Relaxed structures from a DFT study of a free-standing 5.08 nm thick (100) film of TiN (Fm-3m); 24 atomic layers

They can include metastable forms, forms that only their symmetry keeps from distorting, and reference structures, such as a clean host or a free molecule. Many lattices were held, and may come from another functional.

A film (24 N and 24 Ti atoms), relaxed in PBEsol:
48
Lattice="2.9943 0 0 0 2.9943 0 0 0 63.7" pbc="T T F"
N 0 0 7.614
Ti 1.497 1.497 7.784
Ti 0 0 9.785
N 1.497 1.497 9.756
N 0 0 11.881
Ti 1.497 1.497 11.854
Ti 0 0 13.983
N 1.497 1.497 13.957
N 0 0 16.075
Ti 1.497 1.497 16.063
Ti 0 0 18.167
N 1.497 1.497 18.175
N 0 0 20.27
Ti 1.497 1.497 20.284
Ti 0 0 22.376
N 1.497 1.497 22.382
N 0 0 24.483
Ti 1.497 1.497 24.485
Ti 0 0 26.59
N 1.497 1.497 26.587
N 0 0 28.694
Ti 1.497 1.497 28.691
Ti 0 0 30.798
N 1.497 1.497 30.797
N 0 0 32.903
Ti 1.497 1.497 32.902
Ti 0 0 35.009
N 1.497 1.497 35.006
N 0 0 37.113
Ti 1.497 1.497 37.11
Ti 0 0 39.215
N 1.497 1.497 39.217
N 0 0 41.318
Ti 1.497 1.497 41.324
Ti 0 0 43.416
N 1.497 1.497 43.43
N 0 0 45.525
Ti 1.497 1.497 45.533
Ti 0 0 47.637
N 1.497 1.497 47.625
N 0 0 49.743
Ti 1.497 1.497 49.717
Ti 0 0 51.846
N 1.497 1.497 51.819
N 0 0 53.944
Ti 1.497 1.497 53.915
Ti 0 0 55.916
N 1.497 1.497 56.086

A film (24 N and 24 Ti atoms), relaxed in r2SCAN:
48
Lattice="2.9943 0 0 0 2.9943 0 0 0 63.7" pbc="T T F"
N 0 0 7.396
Ti 1.497 1.497 7.566
Ti 0 0 9.584
N 1.497 1.497 9.56
N 0 0 11.704
Ti 1.497 1.497 11.674
Ti 0 0 13.831
N 1.497 1.497 13.801
N 0 0 15.941
Ti 1.497 1.497 15.929
Ti 0 0 18.051
N 1.497 1.497 18.058
N 0 0 20.173
Ti 1.497 1.497 20.186
Ti 0 0 22.296
N 1.497 1.497 22.302
N 0 0 24.419
Ti 1.497 1.497 24.424
Ti 0 0 26.542
N 1.497 1.497 26.544
N 0 0 28.667
Ti 1.497 1.497 28.662
Ti 0 0 30.792
N 1.497 1.497 30.786
N 0 0 32.914
Ti 1.497 1.497 32.908
Ti 0 0 35.038
N 1.497 1.497 35.033
N 0 0 37.156
Ti 1.497 1.497 37.158
Ti 0 0 39.276
N 1.497 1.497 39.281
N 0 0 41.398
Ti 1.497 1.497 41.404
Ti 0 0 43.514
N 1.497 1.497 43.527
N 0 0 45.642
Ti 1.497 1.497 45.649
Ti 0 0 47.771
N 1.497 1.497 47.759
N 0 0 49.899
Ti 1.497 1.497 49.869
Ti 0 0 52.026
N 1.497 1.497 51.996
N 0 0 54.14
Ti 1.497 1.497 54.116
Ti 0 0 56.134
N 1.497 1.497 56.304
